* h-BN (P63/mmc), +1.5% axial strain along [1-100] at fixed cross-section: GFN1-xTB (tight binding) lowest zone-center optical phonon frequency (negative if imaginary) 11.33 1/cm